DFT results

Compound  Symmetry  Theory  Result
HfTi₂Ir₉  P-3m1  PET-OMAD-S (machine-learned potential)  G_VRH 166.9 GPa; Young's modulus (Voigt–Reuss–Hill average) 418.2 GPa; frequency of the highest optical mode at Γ in the computed cell 242.3 cm⁻¹; ΔH_mix relative to TiIr₃ (Pm-3m) and HfIr₃ (Pm-3m) 8.846 meV atom⁻¹; Voigt-Reuss-Hill Poisson ratio ν_VRH 0.252; polycrystalline longitudinal sound velocity 5.118 km s⁻¹
Ti2VCN2  Imm2  PET-OMAD-S (machine-learned potential)  G_VRH 168.7 GPa; Young's modulus (Voigt–Reuss–Hill average) 419.5 GPa; Voigt-Reuss-Hill Poisson ratio ν_VRH 0.243; polycrystalline longitudinal sound velocity 9.395 km s⁻¹; S-wave velocity of the polycrystalline material 5.471 km s⁻¹; Debye temperature ΘD from the average sound velocity 863.3 K
Li3InAl2Te6  I-4  PET-MAD-S 1.6 (machine-learned potential)  G_VRH 13.21 GPa; Young's modulus (Voigt–Reuss–Hill average) 34.11 GPa; elastic stiffness coefficient c11 37.57 GPa; elastic stiffness coefficient c12 19.16 GPa; elastic stiffness coefficient c13 23.03 GPa; elastic stiffness coefficient c33 40.34 GPa
WGeO4  I41md  PET-OMAD-S (machine-learned potential)  G_VRH 91.23 GPa; Young's modulus (Voigt–Reuss–Hill average) 223.4 GPa; frequency of the highest optical mode at Γ in the computed cell 791.6 cm⁻¹; Voigt-Reuss-Hill Poisson ratio ν_VRH 0.224; polycrystalline longitudinal sound velocity 5.567 km s⁻¹; S-wave velocity of the polycrystalline material 3.319 km s⁻¹
Hf₂Nb₂Al₃  P6/mmm  PET-OMat-S (machine-learned potential)  G_VRH 79.02 GPa; Young's modulus (Voigt–Reuss–Hill average) 198.1 GPa; elastic stiffness coefficient c11 245.1 GPa; elastic stiffness coefficient c12 82.35 GPa; elastic stiffness coefficient c13 81.12 GPa; elastic stiffness coefficient c33 226.2 GPa
HfPtSi  P-62m  PBEsol  G_VRH 89.67 GPa; Young's modulus (Voigt–Reuss–Hill average) 234.7 GPa; ΔE (vs. F-43m phase) -62.48 meV atom⁻¹; Voigt-Reuss-Hill Poisson ratio ν_VRH 0.309; polycrystalline longitudinal sound velocity 4.806 km s⁻¹; S-wave velocity of the polycrystalline material 2.527 km s⁻¹
BAl3AsSb3  R3m  PET-OMAD-S (machine-learned potential)  G_VRH 32.51 GPa; Young's modulus (Voigt–Reuss–Hill average) 82.94 GPa; elastic stiffness coefficient c11 103.4 GPa; elastic stiffness coefficient c12 36.15 GPa; elastic stiffness coefficient c13 36.60 GPa; elastic stiffness coefficient c33 131.8 GPa
LiNa₂CuO₂  I4/mmm  PET-MAD-S 1.6+D3(BJ) (machine-learned potential)  G_VRH 31.21 GPa; Young's modulus (Voigt–Reuss–Hill average) 78.92 GPa; Voigt-Reuss-Hill Poisson ratio ν_VRH 0.264; polycrystalline longitudinal sound velocity 5.649 km s⁻¹; S-wave velocity of the polycrystalline material 3.196 km s⁻¹; Debye temperature ΘD from the average sound velocity 445.0 K